DFT results

[DFT-r2SCAN] HfN [P6₃/mmc], C replacing N (CN), on 1 of 16 sublattice sites: lattice constant a = 3.181 Å, lattice constant c = 10.66 Å, mean distance from the doped site to its 6 nearest neighbours = 2.256 Å, change in volume per atom = 0.461 %